Computed values

| Formula | Space group | Case | Method | Result |
|---|---|---|---|---|
| BeIBr | Ima2 | -3.6% biaxial strain in the (001) plane | r²SCAN+D3(BJ) | longest distance from I to its first shell of neighbours 2.405 Å; strain normal to the (001) plane 3.137 % |
| SrPbAsI | Pmm2 | - | DFT-PBEsol | longest distance from I to its first shell of neighbours 3.174 Å |